compound, space group, functional, ε_1 at 633 nm, dielectric loss factor ε″ at 633 nm wavelength
Au8In3, C2/m, r2SCAN meta-GGA, -19, 14
Ba2Au3In, Fmmm, r2SCAN meta-GGA, -6.7, 12
monoclinic CoNiSe4, "C2/m, #12", r2SCAN+rVV10, -0.33, 19
ScZr2ZnO, P4/mmm, r2SCAN meta-GGA, 3.9, 20